First-principles data

- CdKSbBr3Cl3 [P1]: SCAN+rVV10 electron effective mass m* 0.99 m_e
- CdCu2SiSeTe3 [Cm]: PBEsol (remark: doubtful: the gap is so narrow that the bands may be inverted) electron effective mass m* 0.05 m_e
- AgLi2PO4 [I-42m]: PBEsol electron effective mass m* 0.46 m_e
- Se2PtS6 [C2/m]: rev-vdW-DF2 (remark: doubtful) electron effective mass m* 0.44 m_e
- PtPN [P213]: r2SCAN electron effective mass m* 0.49 m_e
- W2BaS6 [C2/m]: r2SCAN electron effective mass m* 0.65 m_e
- Fr2CdTe2 [Ibam]: PBEsol electron effective mass m* 0.19 m_e
- SnSrF6 [Fm-3m]: r2SCAN electron effective mass m* 0.71 m_e
- AlGaNa2O4 [I-4]: r2SCAN+D3(BJ) electron effective mass m* 0.40 m_e
- KC2O2 [C2/m]: PBEsol electron effective mass m* 4.26 m_e
- K6B2Sb3As [P1]: TASK electron effective mass m* 1.02 m_e
- Cd3MgSe2S2 [Cmm2]: WC electron effective mass m* 0.13 m_e
- KRbTl2O2 [Cm]: EV93 electron effective mass m* 0.44 m_e
- SnHgCuAuS4 [I-4]: HSE06 electron effective mass m* 0.07 m_e
- ordered Cs1.5Rb0.5S [P-4m2]: PBEsol electron effective mass m* 0.34 m_e
- GaAl2As2Sb [P3m1]: r2SCAN electron effective mass m* 0.07 m_e